{"formula": "monoclinic KFe2(PO4)2", "sg": "P21/c", "xc": "r2SCAN+U", "average volume per atom [Å³ per atom]": 12.6}
{"formula": "UO2(SeO4)", "sg": "P21/c", "xc": "r2SCAN meta-GGA", "modulus of rigidity (G) [GPa]": 20.9, "modulus of elasticity [GPa]": 47.0, "Poisson's ratio σ": 0.12, "D_calc [g cm⁻³]": 5.45, "hydrostatic bulk modulus [GPa]": 17.5, "universal anisotropy factor A_U": 2.5}
{"formula": "CaPa2S6", "sg": "P-31m", "xc": "r2SCAN + spin-orbit coupling", "VB spin splitting [meV]": 0.00, "valence-band linear Rashba/Dresselhaus spin-splitting coefficient [eV Å]": 0.00, "conduction-band spin splitting Δ_c [meV]": 0.00, "CB spin-splitting coefficient α [eV Å]": 0.00}
{"formula": "tetragonal MnAuAl2 intermetallic", "sg": "P4/mmm", "xc": "r2SCAN meta-GGA", "elastic constant C11 [GPa]": 201, "elastic constant C12 [GPa]": 84.1, "elastic constant C13 [GPa]": 88.9, "elastic constant C33 [GPa]": 160, "elastic constant C44 [GPa]": 70.6, "elastic constant C66 [GPa]": 69.9}